DFT results

Hf2TiCN2 (space group I4/mmm) by r2SCAN-L -> volume per atom 11.2 Å3/atom